r2SCAN run on LuWN₂ (space group Pnma), neutral N vacancy defect, N-rich growth conditions finished: defect formation energy = 2.31 eV
r2SCAN run on TiSi2-type titanium digermanide finished: crystal density = 6.76 g cm⁻³, crystal binding energy relative to isolated atoms = 4.54 eV/atom, D(EF) = 0.33 per eV per atom [lab value: density 6.69 g/cm³ (TiSi2 type, X-ray)]
r2SCAN+rVV10 run on Ba₃In₂Sn₃ (space group Cmcm) finished: calculated band gap Eg = 0.00 eV
r2SCAN+rVV10 run on LiNbO3-type ZnSnO3 (space group R3c), (11-23) surface (remark: may be polar) finished: γ_surf = 1.96 J m-2